Calculated properties

DFT (r2SCAN) gives La2Mg4NiPt (space group Amm2) a modulus of rigidity (G) of 24.4 GPa, a modulus of elasticity in tension of 64.3 GPa, a transverse contraction ratio of 0.32, a density of 5.69 g/cc, an inverse volume compressibility of 58.5 GPa and an elastic anisotropy index Aᵁ of 2.1.
r2SCAN shifted to the HSE06 gap gives BiLi3S3 (space group R-3) a direct absorption edge (α = 1 μm⁻¹) of 3.28 eV, a calculated absorption edge offset above E_g of 0.12 eV, a direct absorption edge (α = 10 μm⁻¹) of 3.49 eV, a linear absorption coefficient (direct transitions, 589 nm) of 0.00 per μm and an ideal solar cell efficiency η (thickness L = 0.5 μm, direct absorption) of 2.4 %.
DFT (r2SCAN) predicts that RhNiCa (space group Imma) has a bulk modulus B of 114 GPa.
r2SCAN+rVV10 gives CH6ClN2NaO2 (space group Pmn2_1) an energy above the convex hull of 20 meV atom⁻¹, an atomization energy per atom of 3.96 eV/atom and a density of 1.63 g/cc.
DFT (r2SCAN) predicts that InCu2PdSc4 (space group R-3m) has a Re(ε) at 633 nm of -0.11 and an optical dielectric constant (imaginary part, 633 nm) of 11.
DFT (r2SCAN) gives GaRhHf4 (space group I422) a bare Drude plasma energy of 3.16 eV, a smallest principal value of unscreened ħω_p of 1.69 eV, a lowest bulk plasmon energy of 16.60 eV, a plasmonic figure of merit −ε′/ε″ at 633 nm of 0.51, a total solar absorptance of an opaque surface of 36 % and a visible light transmittance of a 10 nm film of 30 %.
DFT (r2SCAN) predicts that PtIr2Ti (space group P4/mmm) has an average QTAIM atomic volume of Ti of 8.4 Å³, an average QTAIM atomic volume of Ir of 16.5 Å³ and an average QTAIM atomic volume of Pt of 16.5 Å³.
DFT (r2SCAN) gives Ni5MnSb (space group P4/mmm) an interband imaginary permittivity ε″ at 3 eV of 13 and an interband imaginary permittivity ε″ at 5 eV of 7.2.
DFT (r2SCAN) predicts that PaSr2O4 (space group Pbam) has an energy above the convex hull of 0.0 meV atom⁻¹, an atomization energy per atom of 6.44 eV/atom, a density of 6.74 g/cc and a formation energy E_f calculated with spin–orbit coupling (SOC) of -3.391 eV/atom.
DFT (r2SCAN) gives PdPtCuAg (space group R3m) a bare Drude plasma energy of 6.50 eV, a smallest principal value of unscreened ħω_p of 5.20 eV, a plasmonic figure of merit −ε′/ε″ at 633 nm of 0.42, a total solar absorptance of an opaque surface of 32 %, a visible light transmittance of a 10 nm film of 25 % and a hyperbolic spectral bandwidth Δ(ħω) of 0.00 eV.
r2SCAN+rVV10 gives selenium (space group C2/m) an occupation n_4p per Se atom of 4.0 and a centroid of the occupied Se 4p PDOS (E_VBM = 0) of -3.77 eV.
DFT (r2SCAN) gives InScTl2F6 (space group R-3) an E_form of -2.82 eV/atom.
r2SCAN+rVV10 shifted to the HSE06 gap gives C16H16Cl2GaNO3 (space group P-1) a static refractive index n(0) of 1.86, an electronic dielectric constant of 3.48, a refractive index at a wavelength of 589 nm of 2.02, a double refraction at long wavelengths of 0.501, a birefringence Δn at 589 nm of 0.728 and a direct absorption edge (α = 1 μm⁻¹) of 2.58 eV.
DFT (r2SCAN) gives Na2ErBiS4 (space group P2/m) a volume per atom of 23.0 Å3/atom.
r2SCAN+U gives AmCe6O12 (space group R-3) a Drude plasma frequency of 0.37 eV, an rms band velocity at the Fermi level of 0.25 ×10⁵ m/s, a figure of merit ρ_0λ of 97.3 ×10⁻¹⁶ Ω m², a minimum plasma energy ħω_p of 0.30 eV, an ω_p,max of 0.40 eV and a resistivity scaling figure of merit ρλ for the best axis of 85.6 ×10⁻¹⁶ Ω m².
r2SCAN+rVV10 predicts that ordered Rb0.25Na0.5Li0.25Cl (space group Cmcm) has an energy separation between the two highest valence bands of 0.00 eV.